| compound | space group | case | theory | result |
|---|---|---|---|---|
| GeSb4Te4 | P-3m1 | - | r²SCAN+D4 | volume per atom 31.1 Å³/atom |
| L12 Cu3Al | Pm-3m | (221) surface | DFT (r2SCAN) | work function 4.64 eV |
| Pb4Sn2TaAsO13 | P21 | - | DFT (r2SCAN) | modulus of rigidity 76 GPa; E-modulus 194 GPa |
| Y4AsSe3 | P4/mmm | spin-orbit: if heavy | DFT (r2SCAN) | r2SCAN square-wire resistivity ρ (w = 8 nm, T = 300 K, any SOC correction included) 38.4 μΩ-cm |